First-principles data

We ran DFT-r2SCAN on CsErMgTe3 [Cmcm, no. 63] and found that its volume is 37.9 Å³ per atom. When molybdenum ditelluride [P2_1/m, no. 11] is calculated with r2SCAN+D4, the barrier to sliding is 3.04 meV/Å² and the barrier to sliding, at the harder gap if there are two is 3.04 meV/Å². When calcite-type scandium borate [R-3c, no. 167] is calculated with DFT-r2SCAN, the calculated band gap is 4.80 eV. We ran DFT-r2SCAN on Mn2RhSe4 [C2/m] and found that its shear modulus is 25 GPa and its Young's modulus is 67 GPa. When Na2Zn2O3 [P43212] is calculated with DFT-r2SCAN, the magnetic moment is 0.00 μB per atom. We ran RPBE on the (001) face of Y4ZrN5 [I4/m, no. 87] (remark: on (001), N next to Y, H to N and Y) and found that its barrier to splitting gaseous NH3 in RPBE is 0.12 eV, its barrier to splitting adsorbed NH3 in RPBE is 0.53 eV and its transition-state energy for splitting NH3 in RPBE is 0.116 eV. We ran DFT-r2SCAN on a neutral oxygen vacancy (VO) in TiGeO4 [Cmcm, no. 63] (O-rich limit) and found that its formation energy is 3.01 eV. When the (101) surface of AgIn3As2Te2 [C2] is calculated with HSE06, as a correction to r2SCAN+rVV10, the ionisation energy by HSE06 is 5.16 eV and the electron affinity by HSE06 at the most stable face is 4.50 eV. When the (110) face of Nb3As [P4_2/n, no. 86] is calculated with r2SCAN+rVV10, the surface energy is 1.95 J/m². We ran r2SCAN+D4 on Nb2Te [P2_1/m, no. 11] and found that its shear modulus is 36 GPa and its Young's modulus is 94 GPa. We ran HSEsol on Hg7Zn24SiSe32 [Cm, no. 8] and found that its magnetic moment is 0.00 μB per atom. We ran r2SCAN+rVV10 on Bi6TeO12 [R-3] and found that its elongation of the equilibrium shape is 1.85, its flatness of the equilibrium shape is 1, its share of the equilibrium shape on its main form of face is 66 %, its mean surface energy of the equilibrium shape is 0.53 J/m², its formation energy of a 5 nm particle is -1.271 eV per atom and its sphericity of the equilibrium shape is 0.87. When CaZn15Ta8N24 [P1] is calculated with r2SCANh, the formation energy is -0.74 eV per atom. When Ca2InPN4 [I-4, no. 82] is calculated with G0W0 from r2SCAN (with r2SCAN's spin-orbit coupling added), the calculated least direct gap by G0W0 with spin-orbit coupling is 4.52 eV and the calculated excess of the least direct gap over the band gap by G0W0 with spin-orbit coupling is 0.56 eV. When B1 calcium telluride is calculated with DD-RSH-CAM with spin-orbit coupling, the calculated excess of the least direct gap over the band gap by DD-RSH-CAM is 1.38 eV. When MoSi15F64 [P-43m] is calculated with rev-vdW-DF2 (remark: the magnetic order is undecided), the magnetic moment is 0.03 μB per atom. We ran DD-r2SCANH with spin-orbit coupling on NaGe2N3 [Cmc21] and found that its calculated band gap is 4.67 eV. We ran r2SCAN+U+rVV10 on Cu5Cr2O10 [P-1] and found that its magnetic moment is 0.00 μB per atom. We ran DFT-r2SCAN on Ti5B6 [Cmmm, no. 65] and found that its shear modulus is 218 GPa and its Young's modulus is 495 GPa. We ran r2SCAN+rVV10 on the (01-13) face of ScTi2N2 [P-3m1, no. 164] and found that its work function is 3.31 eV. We ran DFT-r2SCAN on Pb2WO5 [C2/m, no. 12] and found that its depth of the self-trapped hole's level is 1.11 eV and its hole self-trapping energy is 0.36 eV. We ran r2SCANh on Ga7AlO12 [P-1] and found that its calculated band gap with spin-orbit coupling is 4.24 eV, its density is 5.73 g/cm³ and its energy above competing phases is 2 meV/atom. When the (010) face of NiRhAs6 [C2/m, no. 12] (nonmagnetic calculation) is calculated with r2SCAN+rVV10, the surface energy is 0.99 J/m². When ordered Hf0.75Zr0.25O2 [P1, no. 1] is calculated with r2SCAN+rVV10, the formation energy is -3.83 eV per atom. We ran DFT-r2SCAN on ZrVW [Imma, no. 74] and found that its elongation of the equilibrium shape is 1.02, its flatness of the equilibrium shape is 1.01, its share of the equilibrium shape on its main form of face is 29 %, its mean surface energy of the equilibrium shape is 2.546 J/m², its formation energy of a 5 nm particle is 0.276 eV per atom and its sphericity of the equilibrium shape is 0.97. We ran DFT-PBEsol on the (0001) face of La3MgBi5 [P6_3/mcm, no. 193] and found that its work function is 3.82 eV. When Ta3WC2 [P-3m1] is calculated with DFT-r2SCAN, the magnetic moment is 0.00 μB per atom. When Ti4BN2 [Cmcm] is calculated with DFT-r2SCAN, the shear modulus is 146 GPa and the Young's modulus is 362 GPa. When Mo3Zn2N [P4_132, no. 213] is calculated with revTPSS, the formation energy is -0.21 eV per atom. When Li2CuAl [F-43m] is calculated with DFT-r2SCAN, the bulk modulus is 58 GPa. We ran RPBE on the (0001) face of Ti6GaGe [P-6m2, no. 187] (slab: large) and found that its adsorption energy of F by RPBE is -2.668 eV. When Mo on Ta's site in LiTa3O8 [P21/c] is calculated with the study of a defect (r2SCAN, against HSE06's band edges), the defect's formation energy in mid-gap, under the growth that favours it is -0.43 eV.